Calculated properties

monoclinic Ca2DyTaO6 (space group P21/c), (100) surface plane / r2SCAN meta-GGA / γ_surf: 1.26 J/m^2
Ba4As2Te (space group I-42d), (301) surface / r2SCAN meta-GGA / γ_surf: 0.58 J/m^2
tetragonal ordered In0.2Al0.8N (space group I-4), (130) surface plane / r2SCAN meta-GGA / γ_surf: 2.81 J/m^2
monoclinic Ca3Cd(O2)4 (space group P2), (10-1) surface plane / r2SCAN meta-GGA / γ_surf: 0.59 J/m^2
tetragonal ordered Cs0.25Na0.75Li3GeO4 (space group I4/m), (101) surface plane / r2SCAN meta-GGA / γ_surf: 0.75 J/m^2
orthorhombic Ca8Ga12O25(O2) (space group Cmm2), (311) surface plane / r2SCAN meta-GGA (remark: may be polar) / γ_surf: 1.41 J/m^2
trigonal Ni2Al2Si (space group P-3m1), (01-12) surface plane, spin-unpolarized / r2SCAN meta-GGA / γ_surf: 1.65 J/m^2
cubic ZnBe3Te4 (space group P-43m), (100) surface plane / r2SCAN meta-GGA / γ_surf: 0.62 J/m^2
orthorhombic ZrGeSi (space group Cmcm), (041) surface plane / r2SCAN meta-GGA / γ_surf: 1.43 J/m^2
C11b niobium disilicide, (105) surface plane / r2SCAN meta-GGA / γ_surf: 1.85 J/m^2
tetragonal VNi12CuZn2 (space group I4/mmm), (001) surface plane / r2SCAN meta-GGA / γ_surf: 2.44 J/m^2
tetragonal NiB (nickel monoboride) (space group P42/nmc), (111) surface plane, spin-unpolarized / r2SCAN meta-GGA / γ_surf: 1.68 J/m^2